Q: What does DFT-r2SCAN give for LiAl₂H₇ (C2/c)?
A: The average energy required to remove all H₂ is 0.36 eV per molecule and the relative mass loss Δm/m_0 on full H₂ removal is 10.38 %.

Q: What does r2SCANh give for Mg₃W₂H₁₈ (R3̄c)?
A: The average energy required to remove all H₂ is 0.38 eV per molecule and the relative mass loss Δm/m_0 on full H₂ removal is 3.96 %.

Task: estimate the r2SCANh result for LiAlH₄ (Pnc2).
Answer: average energy required to remove all H₂ 0.50 eV per molecule and relative mass loss Δm/m_0 on full H₂ removal 10.62 %